Calculated properties

* molybdenite (moly disulfide) (P63/mmc), niobium–vacancy complex (NbMo–VS), 2H polytype, at the measured lattice, charge -1, atom: Nb with 5 S at 2.41 to 2.43 Å and 2 Mo at 3.09 Å, part of the defect: HSE06 ΔSCF on r2SCAN geometries (remark: such values missed their lab check, which had only other elements) Nb 3d XPS chemical shift vs. Nb on the Mo site (q = -1) 0.06 eV
* monoclinic HfO2 (P21/c), Nb on Hf's site next to Sr on Hf's site, charge -1, atom: Nb with 7 O at 1.87 to 2.29 Å, part of the defect: PBEsol ΔSCF on r2SCAN geometries (remark: such values missed their lab check, which had only other elements) Nb 3d XPS chemical shift vs. Nb on the Hf site (q = +1) -0.63 eV